DFT results

Within r2SCAN, an O atom (bonded to 2 In and 2 Zn; 2.61 Å from the defect) at an O vacancy holding two H (charge +2; as one H on metal and a hydroxyl; the missing O was bonded to 1 In and 2 Ga; nearest metals Ga at 1.9 Å, Ga at 2.1 Å, In at 2.3 Å, Zn at 2.9 Å and Zn at 3.1 Å) in amorphous InGaZnO4 (remark: such values missed their lab check; a learned potential made the glass; includes a lasting rearrangement of the glass) is found to have a quadrupole coupling C_Q of ¹⁷O of -2.78 MHz and a field-gradient asymmetry η of 0.38.